DFT results

DFT-r2SCAN predicts that Na2LaBiSeS3 (Pm) has a hole conductivity effective mass (directional harmonic mean) of 0.561 m0, a highest Gamma-point phonon wavenumber of the calculated cell of 247.6 cm^-1 and an alloy formation enthalpy from the P2/m parent compounds Na2LaBiS4 and Na2LaBiSe4 of 10.06 meV/atom.